DFT results

| compound | symmetry | case | theory | remark | result |
|---|---|---|---|---|---|
| PdAg | C2/m | - | DFT (r2SCAN) | - | compression modulus 140 GPa |
| orthorhombic VCr14Fe | Cmmm, orthorhombic | - | DFT (r2SCAN) | - | magnetization M 0.1 μB per atom |
| orthorhombic La4PTe3 | Cmmm, orthorhombic | - | r2SCAN+rVV10 | - | occupation n_5d per La atom 2.1; occupation n_4f per La atom 0.2; La 4f-band center vs. E_F (occupied states) -2.22 eV; occupation n_3p per P atom 3.8; P 3p-band center vs. E_F (occupied states) -2.80 eV; occupation n_5s per Te atom 1.6 |
| monoclinic C6H8O6 | P21, monoclinic | - | hybrid DFT (HSE06) | - | computed band-gap energy 6.2 eV |
| monoclinic Cs2Ru(NO)Cl5·2H2O | P21/c, monoclinic | - | DFT (r2SCAN) | - | electron density-of-states effective mass 19 mₑ; electron effective density of states (Nc) at 300 K 2e+21 cm⁻³; energy offset of the second conduction band from the first 0.00 eV; effective mass of holes 36 mₑ; density of states effective mass of holes 17 mₑ; hole effective density of states (Nv) at 300 K 1.8e+21 cm⁻³ |
| monoclinic Ba3O2Cl2 | C2/m, monoclinic | - | hybrid DFT (HSE06) | - | computed band-gap energy 3.9 eV |
| triclinic Bi2CuS3 | P-1, triclinic | - | r2SCAN+rVV10 | - | hole eff. mass (15° from [11−1]) 0.47 mₑ; hole effective mass at 21° from the normal to the bc plane 0.94 mₑ; hole eff. mass (12° from [011]) 1.4 mₑ |
| tetragonal Ba2TeSe2 | I4/mmm, tetragonal | - | r2SCAN+rVV10 | - | electron effective mass in the ab plane 1.2 mₑ; effective mass of electrons along the crystallographic c axis 0.19 mₑ |
| orthorhombic RuSi | Immm, orthorhombic | - | DFT (r2SCAN) | - | volume 13 A^3/atom |
| rhombohedral K2Zn3AcF12 | R-3m, rhombohedral | - | DFT (r2SCAN) | - | computed band-gap energy 0.0 eV |
| orthorhombic VMnGe | Pnma, orthorhombic | - | DFT (r2SCAN) | - | volume 14 A^3/atom |
| Pt5Ag4 | I4/mmm | - | DFT (r2SCAN) | - | minimum Pt–Ag interatomic distance 2.81 angstrom; d_NN(Pt–Pt) 2.81 angstrom |
| PtBeSi | Pnma | - | DFT (r2SCAN) | - | abs. cross section per particle volume (small sphere in water, 400–700 nm) 11 μm²/μm³; abs. cross section per particle volume (small sphere in water, 700–1350 nm) 4.3 μm²/μm³ |
| tetragonal Y5IrTe4 | I4/mmm, tetragonal | - | r2SCAN+rVV10 | metallic, and in good metals electrons carry most of the heat | Pugh ratio (K/G) 1.79; longitudinal elastic wave velocity (v_l) 4.08 km s⁻¹; S-wave velocity V_S 2.31 km s⁻¹; Debye-averaged speed of sound 2.57 km s⁻¹; T_D 252 K; minimum phonon thermal conductivity 0.53 W/m-K |
| triclinic RbBiSn2Cl8 | P-1, triclinic | - | r2SCAN+rVV10 | - | normalized first moment of the occupied Sn 5s projected density of states about the VBM -4.34 eV; occupation n_5p per Sn atom 1.4; occupation n_3p per Cl atom 5.5; normalized first moment of the occupied Cl 3p projected density of states about the VBM -2.27 eV |
| orthorhombic RbCuCl3 | Pbcn, orthorhombic | - | hybrid DFT (HSE06) | - | magnitude of the largest Cu magnetic moment within atomic spheres 0.66 Bohr magnetons; magnitude of the largest Cl magnetic moment within atomic spheres 0.13 Bohr magnetons |
| LiN3O4·2H2O | C2/c | - | r2SCAN+rVV10 | - | elastic stiffness constant C11 66.8 GPa; elastic stiffness constant C12 20.3 GPa; elastic stiffness constant C13 5.1 GPa; elastic stiffness constant C22 66.7 GPa; elastic stiffness constant C23 8.6 GPa; elastic stiffness constant C33 32.2 GPa |
| orthorhombic Sc5Pt6Sn | Immm, orthorhombic | - | DFT (r2SCAN) | - | (ρλ)_max (worst transport axis) 18.7 ×10⁻¹⁶ Ω m² |
| monoclinic Cs2Ag2SrI6 | C2/m, monoclinic | - | r2SCAN+rVV10 | - | volume 45 A^3/atom |
| Ba2(C2O4)2·7H2O | C2/c | - | hybrid DFT (HSE06) | - | computed band-gap energy 5.4 eV |
| Lu3Ru2Pd | P4/mmm | 99Ru Mössbauer spectrum | DFT (r2SCAN) | - | ruthenium isomer shift referenced to metallic ruthenium -0.21 mm/s; signed quadrupole coupling constant (QCC) of Ru 0.17 mm/s; V_zz(Ru) 2.22 ×10²¹ V/m²; asymmetry parameter of the electric field gradient at Ru 0.00 |
| triclinic La2Y5Sc2 | P-1, triclinic | - | DFT (r2SCAN) | - | occupation n_3d per Sc atom 1.6; Sc 3d-band center vs. E_F (occupied states) -0.77 eV |
| CsTlRu2O8 | C2/m | - | DFT (r2SCAN) | - | formation enthalpy -1.0 eV per atom |
| orthorhombic CsPrCdTe3 | Cmcm, orthorhombic | - | hybrid DFT (HSE06) | 4f levels left out | computed band-gap energy 2.1 eV |